First-principles data

| Crystal | Space group | System | Theory | Remark | Resistivity times mean free path, ρλ (along c) [10⁻¹⁶ Ω m²] |
|---|---|---|---|---|---|
| AgRhRu$_4$ | P$\bar{6}$m2, hexagonal | - | r²SCAN | - | 12.98 |
| Cd$_2$Sc$_2$C | R$\bar{3}$m, rhombohedral | - | r²SCAN | - | 19.20 |
| Si$_2$CGe | P$\bar{4}$m2, tetragonal | - | r²SCAN | - | 93.31 |
| BaSrZn | P4/mmm | on the lattice of BaCaZn | GGA-PBEsol | - | 27.71 |
| PtZr$_4$Ge | I422, tetragonal | - | r²SCAN | - | 15.52 |
| VAgAl2 | P4/mmm | - | r²SCAN+D3(BJ)-ATM | - | 22.06 |
| Cu$_4$NiIr | P4/mmm, tetragonal | - | r²SCAN | - | 17.19 |
| Ga$_2$Ru$_2$La | I4/mmm, tetragonal | - | GGA-PBEsol | - | 12.23 |
| YTiB₄ | No. 191 | - | r²SCAN | - | 14.57 |
| AuLa$_2$O$_2$ | I4/mmm, tetragonal | same cell size and shape as Y$_2$AuO$_2$ | r²SCAN | - | 636.8 |
| Pd$_2$Ti$_3$ | I4/mmm, tetragonal | - | r²SCAN | - | 19.44 |
| Ag2As | P4/nmm | - | r²SCAN | - | 15.93 |
| MgHf2Ir3 | P4/mmm | - | r²SCAN | - | 6.605 |
| V2Ru3In | P4/mmm | - | r²SCAN | - | 32.52 |
| MgZr$_2$ | I4/mmm, tetragonal | same cell size and shape as Zr$_2$Cd | r²SCAN | doubtful | 25.22 |
| SnLaZn | P4/nmm, tetragonal | - | r²SCAN | - | 26.23 |